Calculated properties

CaH2 (Fm-3m), (110) surface | r2SCAN | surface energy: 0.55 J/m²
intermetallic Fe6Ga (C2/m), (20-1) surface | r2SCAN | surface energy: 2.38 J/m²